crystal & symmetry & case & functional & result \\
\hline
ordered In$_{0.2}$Ga$_{0.8}$Sb & Imm2 & - & PET-OMAD-S (machine-learned potential) & lowest Γ-point phonon frequency excluding acoustic modes (imaginary reported as negative) 37.23 cm^-1 \\
Co$_{2}$AlGe$_{2}$ & P$\bar{3}$m1 & (0001) biaxial strain, ε$_{∥}$ = +2%, ε$_{⊥}$ = 0 & PET-OMat-S (machine-learned potential) & lowest Γ-point phonon frequency excluding acoustic modes (imaginary reported as negative) 130.8 cm^-1 \\
KAlO$_{2}$ & Pna2$_{1}$ & - & HISS & lowest Γ-point phonon frequency excluding acoustic modes (imaginary reported as negative) 68.13 cm^-1 \\
Sr$_{3}$PbO$_{4}$ & Amm2 & (100) in-plane biaxial strain of +1.5% & DFT-r2SCAN & lowest Γ-point phonon frequency excluding acoustic modes (imaginary reported as negative) -118.7 cm^-1; mean clamped-ion dielectric constant 4.769; zero-frequency electronic refractive index (directional average) 2.184 \\
SrNbSbO$_{6}$ & Cm & - & DFT-r2SCAN & lowest Γ-point phonon frequency excluding acoustic modes (imaginary reported as negative) 107.5 cm^-1; mean clamped-ion dielectric constant 3.659; zero-frequency electronic refractive index (directional average) 1.913 \\
Ag$_{3}$In$_{2}$ & P$\bar{3}$m1 & - & DFT-PBEsol & lowest Γ-point phonon frequency excluding acoustic modes (imaginary reported as negative) 57.46 cm^-1 \\
Ba2ZnPb & Fm-3m & - & SevenNet-0 (machine-learned potential) & lowest Γ-point phonon frequency excluding acoustic modes (imaginary reported as negative) 32.55 cm^-1 \\
Y3Zn2Ga & P4/mmm & - & DFT-r2SCAN & lowest Γ-point phonon frequency excluding acoustic modes (imaginary reported as negative) 82.56 cm^-1 \\